| compound | space group | method | remark | E$_f$ [eV/atom] |
|---|---|---|---|---|
| triclinic AlPSSe$_3$ | P1 | DFT-PBEsol | - | -0.41 |
| LaCuO3 | R-3c | DFT-r2SCAN | - | -2.30 |
| monoclinic Zn$_4$Cd$_2$SSe$_5$ | Cm | DFT-HSE06 | - | -0.83 |
| orthorhombic GaIn$_7$P$_2$As$_6$ | Pmm2 | AM05 | doubtful: it includes the strain energy of another functional's geometry | -0.24 |
| trigonal Ni$_4$Ir$_3$RuGe$_4$ | P3m1 | DFT-PBEsol | - | -0.17 |
| tetragonal Ta$_7$PbO$_9$ | P4/mmm | MACE-MPA-0 (machine-learned potential) | - | -2.14 |
| NiCu6Al | P4/mmm | DFT-HSE06 | - | -0.07 |
| orthorhombic Hg$_5$Pt$_3$ | Cmmm | DFT (LDA) | doubtful: it includes the strain energy of another functional's geometry | 0.03 |
| orthorhombic NiRu$_3$Zr$_2$Si$_2$Ge | Amm2 | WC | doubtful: it includes the strain energy of another functional's geometry | -0.64 |
| BaSr2CaMg4Co4Cd8 | I4/mmm | MACE-MPA-0 (machine-learned potential) | - | 0.02 |
| orthorhombic Ga$_3$InAs$_2$P$_2$ | Pmm2 | N12 | - | -0.31 |
| orthorhombic GaPd$_2$Mg$_2$ | Immm | WC | doubtful: it includes the strain energy of another functional's geometry | -0.63 |
| IrCo5Al6 | Cmmm | DFT-PBEsol | - | -0.66 |
| Hg2BeTe3 | P-3m1 | BEEF-vdW | - | 0.15 |
| tetragonal MgCu$_2$Sr$_2$O$_2$Se$_2$ | I4/mmm | DFT-HSE06 | doubtful: it includes the strain energy of another functional's geometry | -1.83 |
| AlTa$_2$C MAX phase | P6$_3$/mmc | PET-MAD-S 1.6 (machine-learned potential) | - | -0.62 |
| cubic Co$_8$Fe$_4$SiGe$_3$ | Pm$\bar{3}$m | PET-OMat-S (machine-learned potential) | - | -0.22 |
| orthorhombic Cu$_5$Zn$_2$Ni | Pmmm | DFT-PBEsol | - | -0.06 |
| tetragonal SnHgRb$_2$Se$_4$ | I$\bar{4}$2m | DFT-PBEsol | - | -0.72 |
| CaGa2AsPO7 | R3 | TM | doubtful: it includes the strain energy of another functional's geometry | -1.96 |
| tetragonal GaPtMg | I4mm | revTPSS | - | -0.62 |
| tetragonal Sn$_2$Ni$_3$Sb | P4/mmm | DFT-HSE06 | doubtful: it includes the strain energy of another functional's geometry | 0.00 |
| monoclinic CaSr$_2$O$_2$I$_2$ | C2/m | r2SCAN-L | doubtful: it includes the strain energy of another functional's geometry | -2.55 |
| SrCuSF | P4/nmm | DFT-r2SCAN | - | -2.32 |